- aqueous conversion of [CaBr(H2O)6]⁺ (capped octahedral, singlet) to [CaBr(H2O)5]⁺ (octahedral, singlet), balanced by liquid water: ωB97M-V/SMD//B3LYP-D4 with no outer waters (remark: not checked against measurements) standard Gibbs energy change at 25 °C -0.3 kJ/mol
- the aqueous conversion of [Sc(C4H5O6)(H2O)6]²⁺ (dodecahedral, singlet, ligand bound by 1 alcohol OH and 1 carboxyl O, protonated at alcohol O, carboxyl O and coordinated alcohol O) to [Sc(C4H5O6)(H2O)5]²⁺ (square antiprismatic, singlet, ligand bound by 1 alcohol OH and 2 carboxyl O, protonated at alcohol O, carboxyl O and coordinated alcohol O), balanced by liquid water; ligand, in any protonation state: L-tartrate: ωB97M-V/SMD//B3LYP-D4 with no outer waters (remark: not checked against measurements) standard Gibbs energy change at 25 °C -0.9 kJ/mol
- aqueous conversion of [La(C2H4NO2)(OH)(H2O)6]⁺ (square antiprismatic, singlet, ligand bound by 1 carboxyl O) to [La(C2H4NO2)(OH)(H2O)5]⁺ (capped trigonal prismatic, singlet, ligand bound by 1 carboxyl O), balanced by liquid water; ligand, in any protonation state: glycinate: ωB97M-V/SMD//B3LYP-D4 with 12 explicit outer waters and a learned potential's vibrations (remark: not checked against measurements; unsure by about 10 kJ/mol) standard Gibbs energy change at 25 °C 8.0 kJ/mol
- aqueous conversion of [Zr(C6H5O)(OH)(H2O)6]²⁺ (dodecahedral, singlet, ligand bound by 1 phenolic O) to [Zr(C6H5O)(OH)(H2O)4]²⁺ (octahedral, singlet, ligand bound by 1 phenolic O), balanced by liquid water; ligand, in any protonation state: phenolate: ωB97M-V/SMD//B3LYP-D4 with no outer waters (remark: not checked against measurements) standard Gibbs energy change at 25 °C 1.8 kJ/mol
- aqueous conversion of [Ce(C2O4)3(H2O)2]³⁻ (distorted dodecahedral, doublet, ligand bound by 6 carboxyl O) to [Ce(C2O4)3(H2O)]³⁻ (capped octahedral, doublet, ligand bound by 6 carboxyl O), balanced by liquid water; ligand, in any protonation state: oxalate: PBE0-D3(BJ)/SMD//B3LYP-D4 with no outer waters (remark: not checked against measurements) standard Gibbs energy change at 25 °C 1.9 kJ/mol
- aqueous conversion of [CeF3(H2O)4] (distorted pentagonal bipyramidal, doublet) to [CeF3(H2O)3] (octahedral, doublet), balanced by liquid water: r2SCAN-D4/SMD//B3LYP-D4 with no outer waters (remark: not checked against measurements; Ce's f orbital was held fixed, which can move it by several kJ/mol) standard Gibbs energy change at 25 °C -1.9 kJ/mol
- aqueous conversion of [Mg(C6H5O2)(H2O)4]⁺ (octahedral, singlet, ligand bound by 1 phenolic O and 1 phenolic OH, protonated at coordinated phenolic O) to [Mg(C6H5O2)(H2O)3]⁺ (trigonal bipyramidal, singlet, ligand bound by 1 phenolic O and 1 phenolic OH, protonated at coordinated phenolic O), balanced by liquid water; ligand, in any protonation state: catecholate: PBE0-D3(BJ)/SMD//B3LYP-D4 with no outer waters (remark: not checked against measurements) standard Gibbs energy change at 25 °C 12.8 kJ/mol
- aqueous conversion of [WO(C3H2O4)(OH)(H2O)2] (distorted octahedral, doublet, ligand bound by 2 carboxyl O) to [WO(C3H2O4)(OH)(H2O)] (trigonal bipyramidal, doublet, ligand bound by 2 carboxyl O), balanced by liquid water; ligand, in any protonation state: malonate: ωB97M-V/SMD//B3LYP-D4 with no outer waters (remark: not checked against measurements) standard Gibbs energy change at 25 °C 18.6 kJ/mol
- aqueous conversion of [Fe(C2H7NO)(OH)(H2O)2]⁺ (distorted trigonal bipyramidal, quintet, ligand bound by 1 alcohol OH and 1 amine N, protonated at coordinated alcohol O) to [Fe(C2H7NO)(OH)(H2O)3]⁺ (trigonal bipyramidal, quintet, ligand bound by 1 amine N, protonated at alcohol O), balanced by liquid water; ligand, in any protonation state: ethanolamine: r2SCAN-D4/SMD//B3LYP-D4 with no outer waters (remark: not checked against measurements) standard Gibbs energy change at 25 °C 8.6 kJ/mol
- aqueous conversion of [Ce(C4H5O6)(H2O)6]²⁺ (dodecahedral, doublet, ligand bound by 1 alcohol OH and 1 carboxyl O, protonated at alcohol O, carboxyl O and coordinated alcohol O) to [Ce(C4H5O6)(H2O)8]²⁺ (capped square antiprismatic, doublet, ligand bound by 1 carboxyl O, protonated at alcohol O ×2 and carboxyl O), balanced by liquid water; ligand, in any protonation state: L-tartrate: ωB97M-V/SMD//B3LYP-D4 with 12 explicit outer waters and a learned potential's vibrations (remark: not checked against measurements; unsure by about 10 kJ/mol) standard Gibbs energy change at 25 °C 17.0 kJ/mol
- aqueous conversion of [Ru(C2H7NO)2(H2O)2]²⁺ (octahedral, singlet, ligand bound by 2 alcohol OH and 2 amine N, protonated at coordinated alcohol O ×2) to [Ru(C2H7NO)2(H2O)4]²⁺ (octahedral, singlet, ligand bound by 2 amine N, protonated at alcohol O ×2), balanced by liquid water; ligand, in any protonation state: ethanolamine: ωB97M-V/SMD//B3LYP-D4 with no outer waters (remark: not checked against measurements) standard Gibbs energy change at 25 °C 42.6 kJ/mol
- aqueous conversion of [Ce(C2H6O7P2)(OH)(H2O)5]⁺ (dodecahedral, singlet, ligand bound by 2 phosphoryl O, protonated at alcohol O and phosphoryl O ×2) to [Ce(C2H5O7P2)(H2O)7]⁺ (tricapped trigonal prismatic, singlet, ligand bound by 2 phosphoryl O, protonated at alcohol O and phosphoryl O), balanced by liquid water; ligand, in any protonation state: 1-hydroxyethane-1,1-diphosphonate: LC-ωPBE-D3(BJ)/SMD//B3LYP-D4 with no outer waters (remark: not checked against measurements) standard Gibbs energy change at 25 °C 30.2 kJ/mol